Computed values

* beryllium-doped AlAs (F-43m) with a dopant concentration of 3.4×10²⁰ atoms/cm³ (1.56% of the aluminum replaced), periodic doping, neutral charge state, lattice vectors held at pristine r2SCAN values, -43m symmetry at the dopant: DFT-r2SCAN (remark: not checked against measurements) mean nearest-neighbor distance of Be 2.313 Å, displacement of Be from the lattice site 0.00 Å, mean nearest-neighbor distance of the replaced atom in the undoped host 2.459 Å
* beryllium-doped InSb (F-43m) with a dopant concentration of 9.0×10²⁰ atoms/cm³ (6.25% of the indium replaced), uncharged dopants in a regular array, lattice held at its r2SCAN+rVV10 size and shape before doping, -43m symmetry at the dopant: DFT-r2SCAN (remark: not checked against measurements) mean nearest-neighbor distance of Be 2.521 Å, displacement of Be from the lattice site 0.00 Å, mean nearest-neighbor distance of the replaced atom in the undoped host 2.824 Å